Computed values

MgAg12In3 (P4/mmm) | r2SCAN meta-GGA | stiffness coefficient c11 106 GPa | stiffness coefficient c12 83.8 GPa | stiffness coefficient c13 85.6 GPa | stiffness coefficient c33 102 GPa | stiffness coefficient c44 45.2 GPa | stiffness coefficient c66 38.7 GPa